Calculated properties

| crystal | symmetry | theory | n (λ = 589 nm, E at 26° to a) | RI at 589 nm (along b) | n(589 nm) at 38° from c |
|---|---|---|---|---|---|
| TlYSi<sub>2</sub>O<sub>6</sub> | C2/c, monoclinic | r2SCAN shifted to the HSE06 gap | 1.86 | 1.89 | 1.92 |